Simulation summary

ZrSi2 (#63), P interstitial (P_i), metastable kick-out configuration, P on an Si site with the Si atom pushed out, 3 Si and 4 Zr neighbours, Si relaxed off-lattice, 0.36 Å from nearest ideal Si site; r²SCAN; shortest P-Si distance 2.30 Å; shortest P-Zr distance 2.63 Å